Calculated properties

crystal  symmetry  system  method  remark  conduction band minimum below the vacuum level [eV]
Hf2ZrS2Se4  -  ultrathin sheet  r2SCAN  -  5.1
Mg2AuGaSe4  I-42m  (100) surface, 11.9 Å film  PBEsol  -  4.9
(100)-oriented K2CdCl4 surface  C2/m  film 11.5 angstroms in thickness  LDA  -  2.9
In2S3  Cm  sheet, 1 layer  HSE06+D3  doubtful  4.8
(100)-oriented FrCuO2 surface  Cmcm  film 11.0 angstroms in thickness  r2SCAN+D4  -  2.5
Sr2CaI6  -  neutral strontium vacancy defect (Vac_Sr) in a sheet, periodic cell with 45 atoms  HISS  -  6.3
(010)-oriented LiSeAsS surface  Cm  film 5.3 angstroms in thickness  TASK  -  3.5
(11-20)-oriented BaSiF6 surface  R-3m  film 7.2 angstroms in thickness  LDA  -  1.6
Cu2SnCl6  -  neutral tin vacancy defect (Vac_Sn) in a sheet, periodic cell with 36 atoms  HSE06  -  5.9
Sr3IrN3  P63/m  (0001) surface, 13.1 Å film  LDA  -  2.3
(100)-oriented ordered Mg0.5Zn0.5Se surface  Pmn2_1  film 4.1 angstroms in thickness  HLE17  -  3.9
GdCuS2  P21/c  (100) surface, 12.5 Å film  r2SCAN  -  3.2